Computed values

According to GGA-PBEsol, CaNbB$_{4}$ (P6/mmm, no. 191) (remark: without LO-TO splitting) has a highest-frequency Γ mode without LO–TO splitting of 795 cm-1.
According to rVV10, C$_{28}$H$_{20}$F$_{4}$N$_{6}$ (P2$_{1}$/m, no. 11) (external pressure of 1.5 GPa) (remark: without LO-TO splitting) has a highest-frequency Γ mode without LO–TO splitting of 3374 cm-1.